Within r2SCAN, the (10-14) surface of Ta6Ni7 (R-3m) is found to have a work function φ of 4.1 eV.